Q: What does dielectric-dependent range-separated hybrid r²SCAN give for P adatom on free-standing monolayer h-BN?
A: The favoured charge state q for E_F in the middle of the gap is 0.00 e, the maximum stable defect charge q_max is 1 e and the most negative thermodynamically stable charge is -1 e.

Task: estimate the ωB97M-V//ωB97X-D3(BJ) result for the gas-phase reaction HfCp2Cl2 + Si(O)(OSiH3)2 → Hf(OSi(OSiH3)2(cyclo[CHCHCHCHCH]))CpCl2 (second reactant: a molecular model of a silanone, which is an Si=O; surface modeled: silica) (remark: not checked against measurements).
Answer: ΔH_rxn at 298 K -243.2 kJ/mol, ΔG of reaction at 100 °C and 1 bar -174.3 kJ/mol, ΔG of reaction at 200 °C and 1 bar -154.4 kJ/mol, ΔG of reaction at 300 °C and 1 bar -134.4 kJ/mol and ΔG of reaction at 400 °C and 1 bar -114.5 kJ/mol

Q: What does RPBE on r²SCAN geometries give for Se on Cu's site at the top of the slip by 1/6[11-2] on (111) in Cu (Fm-3m, cubic) (remark: not checked against measurements)?
A: The segregation energy at the site closest to the fault plane (negative = bound) is -0.154 eV.

Q: What does HSE06 give for wurtzite AlN carrying Ti on the cation sublattice at 4.17% site occupancy and C on the anion sublattice at 4.17% site occupancy (stress-free, Al46Ti2C2N46 SQS supercell, one configuration, monodomain) (remark: not checked against measurements)?
A: The elastic constant C11 is 396 GPa, the elastic constant C12 is 144 GPa, the elastic constant C13 is 112 GPa, the elastic constant C33 is 360 GPa and the elastic constant C44 is 120 GPa.